DFT results

Ca26CrS27 in I4/mmm / r2SCAN / enthalpy of formation: -2.39 eV per atom
CsSb4O6Cl in P6/mmm / r²SCAN+rVV10 / enthalpy of formation: -1.52 eV per atom
EuO(OH) in No. 11 / r2SCAN / enthalpy of formation: -2.40 eV per atom
BaMg4Si3 in No. 123 / r2SCAN / enthalpy of formation: -0.34 eV per atom
W2O3Se5 in Cc / r²SCAN+rVV10 / enthalpy of formation: -0.79 eV per atom
CaIrP in No. 62 / r2SCAN / enthalpy of formation: -0.93 eV per atom
YHS in P213 / r²SCAN+D4 / enthalpy of formation: -1.67 eV per atom
BeWO4 in No. 216 / PBEsol / enthalpy of formation: -2.36 eV per atom
LaRhCu4 in No. 65 / r2SCAN / enthalpy of formation: -0.31 eV per atom
Ca2BeAs2 in No. 72 / r²SCAN+rVV10 / enthalpy of formation: -1.14 eV per atom
Bi2O2S in No. 58 / r²SCAN+rVV10 / enthalpy of formation: -1.11 eV per atom
2H-YCuO2 / r²SCAN+rVV10 / enthalpy of formation: -2.62 eV per atom
YCuSe2 in P3m1 / r2SCAN / enthalpy of formation: -1.42 eV per atom
NaW2P3 in No. 194 / PBE / enthalpy of formation: -0.42 eV per atom
Zn2ScO2N in No. 160 / HSE06+D3 / enthalpy of formation: -1.82 eV per atom
TmN in Fm-3m / r2SCAN / enthalpy of formation: -2.12 eV per atom; vs experiment: formation enthalpy = -334 kJ/mol (rock salt)
NaPt3P in No. 129 / r2SCAN / enthalpy of formation: -0.55 eV per atom
beta-VO(PO4) / r2SCAN / enthalpy of formation: -2.43 eV per atom; vs experiment: VO(PO4) (phase not stated): formation enthalpy = -1658.5 kJ/mol, or -2.4556 eV/atom (298 K)
TlLaTeSe in No. 156 / r²SCAN+rVV10 / enthalpy of formation: -1.44 eV per atom
Y3O3SCl in No. 166 / r2SCAN / enthalpy of formation: -3.49 eV per atom
Co2NiAl3 in No. 164 / r2SCAN / enthalpy of formation: -0.58 eV per atom
CsCuZrBr6 in P1 / r²SCAN+rVV10 / enthalpy of formation: -1.46 eV per atom
ScNiAs in No. 216 / r2SCAN / enthalpy of formation: -1.08 eV per atom
Zn4S3 in No. 215 / r2SCAN / enthalpy of formation: -0.56 eV per atom
Cs2Zr11NbTe8 in No. 51 / r2SCAN / enthalpy of formation: -0.88 eV per atom
Mg2GaSbO6 in No. 146 / r2SCAN / enthalpy of formation: -2.29 eV per atom
Pt3In7 in No. 229 / PBE / enthalpy of formation: -0.42 eV per atom
Ba2IrH in P3m1 / r2SCAN / enthalpy of formation: -0.28 eV per atom
InHf2SbO8 in No. 12 / r2SCAN / enthalpy of formation: -2.74 eV per atom
Ca[B(OH)4]2·2H2O in P2/c / r²SCAN+rVV10 / enthalpy of formation: -1.61 eV per atom
ZrGeSb in No. 129 / r²SCAN+rVV10 / enthalpy of formation: -0.68 eV per atom
K2Bi3F11 in No. 8 / r2SCAN / enthalpy of formation: -2.70 eV per atom